First-principles data

## periclase (magnesia), Li substitutional on Mg next to a Sc substitutional on Mg, charge +1, spin 1/2, about Cs symmetry, nucleus: Sc with 6 O at 2.06 to 2.13 Å, part of the defect, 3.6 Å from the atom with the most spin
HSE06 results
remark: transition-metal guests' couplings missed their lab check; HSE06, which gave the structure, may spread the hole too far
principal ⁴⁵Sc hyperfine value (smallest in size): -0.10 MHz
principal ⁴⁵Sc hyperfine value (middle in size): -0.97 MHz
principal ⁴⁵Sc hyperfine value (largest in size): -1.05 MHz
core-polarization part of the isotropic ⁴⁵Sc hyperfine coupling: 0.12 MHz